Task: estimate the r2SCAN + harmonic transition-state theory result for a regular Zn-O bond near the interface of amorphous HfO2 on amorphous InGaZn4O7 (1.9 Å into the amorphous InGaZn4O7 from interface 2, total charge 0, reaction: Zn-O + H2O → Zn-OH + H-O) (remark: one path at one site in one model; only H's modes are counted; no tunnelling; not checked against measurements).
Answer: ratio of forward rate constants for H and D, k_f(H)/k_f(D), at 125 °C 1.2, ratio of forward rate constants for H and D, k_f(H)/k_f(D), at 400 °C 1.2, H/D KIE for the reverse step at 125 °C 1.1 and H/D KIE for the reverse step at 400 °C 1.2